* CaBe2N2 [I4/mcm]: r²SCAN net magnetic moment μ 0.0 Bohr magnetons per atom
* cubic TiSrO3 [Pm-3m]: r²SCAN net magnetic moment μ 0.0 Bohr magnetons per atom
* tetragonal NbAgF6 [P42/mcm]: r2SCAN+rVV10 net magnetic moment μ 0.0 Bohr magnetons per atom
* hexagonal AcN [P63mc]: r2SCAN+rVV10 net magnetic moment μ 0.0 Bohr magnetons per atom
* Cu4O3 [I41/amd]: r²SCAN net magnetic moment μ 0.0 Bohr magnetons per atom
* rhombohedral Ti8O13 [R-3]: r²SCAN net magnetic moment μ 0.0 Bohr magnetons per atom
* orthorhombic SiI2Br [Pnma]: r2SCAN+rVV10 net magnetic moment μ 0.0 Bohr magnetons per atom
* monoclinic Ti3Fe2Bi6O18 [Cm]: r2SCAN+U net magnetic moment μ 0.0 Bohr magnetons per atom
* orthorhombic ZnCd2Se3 [Cmc21]: HSE06+D3 net magnetic moment μ 0.0 Bohr magnetons per atom
* monoclinic BaAs3 [C2/m]: optB86b-vdW net magnetic moment μ 0.0 Bohr magnetons per atom
* Sm2CuS [Cmcm]: r2SCAN+rVV10 (remark: 4f moments left out) net magnetic moment μ 0.0 Bohr magnetons per atom
* beta-Si3N4 [P63/m]: r2SCAN+rVV10 net magnetic moment μ 0.0 Bohr magnetons per atom
* orthorhombic Y2TeS2 [Immm]: r2SCAN+rVV10 net magnetic moment μ 0.0 Bohr magnetons per atom
* orthorhombic Ga2Os [Fddd]: r²SCAN net magnetic moment μ 0.0 Bohr magnetons per atom
* orthorhombic Y2P4O13 [C2221]: r²SCAN net magnetic moment μ 0.0 Bohr magnetons per atom
* tetragonal BeLi2I4 [I-42m]: r2SCAN+rVV10 net magnetic moment μ 0.0 Bohr magnetons per atom